First-principles data

Calculations on a $\mathrm{H_{i}}$-$\mathrm{In_{Zn}}$ pair in wurtzite zinc oxide (space group P6$_3$mc, no. 186) (total magnetic moment 1 μB for q = +1 and 0 μB for q = 0, metastable configuration at q = +1) with r²SCAN (remark: one charge is never the lowest (negative U); the pair isn't bound at some charges) yield a configuration-coordinate difference ΔQ between the q = +1 and q = 0 equilibrium geometries of 2.21 amu^½ Å and a maximum ionic displacement between the +1 and 0 charge states of 0.17 Å.

Calculations on a $\mathrm{Tc_{C}}$ center in cubic diamond (carbon) (spin-polarized, total moment 1 μB at charge state 0 and 0 μB at charge state -1) with HISS yield a configuration-coordinate difference ΔQ between the q = 0 and q = -1 equilibrium geometries of 0.17 amu^½ Å and a maximum ionic displacement between the 0 and -1 charge states of 0.01 Å.